Simulation summary

rhombohedral AgSbTi2O6 [R3, #146], -2.25% biaxial strain in (0001), no Poisson relaxation
functional: r2SCAN meta-GGA
calculated band gap: 2.5 eV

hexagonal ordered Li3P0.5As0.5 [P-6m2, #187], +4.5% (10-10) biaxial strain
functional: GW (G₀W₀@PBE)
calculated band gap: 1.3 eV

cubic MgCd2 [Fd-3m, #227], using the MgZn2 cell parameters
functional: DFT-LDA
calculated band gap: 0.0 eV

perovskite KZnF3 [Pm-3m]
functional: HSE06 hybrid DFT
calculated band gap: 6.3 eV

Nb2O5 [I4/mmm]
functional: PBE0@PBE
calculated band gap: 3.6 eV
lab value: Nb2O5 (phase not stated): band gap 3.49 eV (approximate)

trigonal AlB3N3As [P3m1, #156]
functional: DFT-LDA
calculated band gap: 0.0 eV

monoclinic AlCl3 [C2/m, #12], -2.25% (001) biaxial strain
functional: mBJ
calculated band gap: 6.4 eV

trigonal ordered Ga0.5Al0.5Bi [P3m1, #156], using the GaAlSb2 cell parameters
functional: GGA-PBE
calculated band gap: 0.0 eV